1. Sr-Co-Al compound SrCo2Al9 in No. 191, nickel-for-cobalt substitution, 1 out of 4: r²SCAN a 7.838 Å, unit-cell edge length c 3.916 Å, mean distance between the dopant and its 9 nearest neighbours 2.462 Å, change in average atomic volume 0.112 %